DFT results

crystal	case	method	remark	result
W-substituted tetragonal WSi2(112) (Si-terminated, one Si → W, site depth 2.5 Å)	-	BEEF-vdW on rescaled rev-vdW-DF2 geometries	the same calculation in rev-vdW-DF2 missed its lab check on pure metals	substitution energy (W taken from solid W, Si returned to solid Si) 2.01 eV; segregation energy (from the like site 4.4 Å deep, negative if this site is favored) -0.32 eV
SiO2 on Si(110)	Si dangling bond (backed by three Si, a centre of the Pb family) near the interface, 0.9 Å into the Si from interface 1, total charge 0, reaction: Si• + NH3 → Si-NH2 + H	r2SCAN+rVV10	one path at one site in one model; the released atom ends up bonded, not free; an end point may not be fully relaxed; more than one step, with one saddle converged; the path dips below its start; not checked against measurements	forward barrier 0.83 eV
short-circuited Ru(0001)/Pca2_1-Hf0.5Zr0.5O2(111)/Ru(0001) heterostructure	6 cation planes thick, ordered alloy, hcp Ru strained to fit the film, abrupt single-domain model, polarization counted from cubic fluorite, with 1/2 N added for each outermost cation at its top interface, polarized toward the top interface, planes counted from the interface that the polarization points away from	r2SCAN+rVV10	not checked against measurements	out-of-plane polar cation-anion offset in cation plane 1 0.17 Å; out-of-plane polar cation-anion offset in cation plane 2 0.19 Å; out-of-plane polar cation-anion offset in cation plane 3 0.19 Å; out-of-plane polar cation-anion offset in cation plane 4 0.19 Å; out-of-plane polar cation-anion offset in cation plane 5 0.19 Å; out-of-plane polar cation-anion offset in cation plane 6 0.23 Å
amorphous HfO2 surface bearing 6.7 OH groups per nm²	reaction [C4H9S]* + Hf(NMe2)4 → NMe2* + [C4H9S]Hf(NMe2)3 (Hf(NMe2)4 = tetrakis(dimethylamido)hafnium) at a full inhibitor layer of butanethiol (bound by BuSH + OH* → C4H9S* + H2O; 3.3 per nm²), 1.19 nm² supercell	r2SCAN+rVV10	not checked against measurements; one patch of a glass that a learned potential made	reaction energy (from the separated reactants to the adsorbed products) -0.31 eV; reaction energy (from the separated reactants to the separated products) 0.03 eV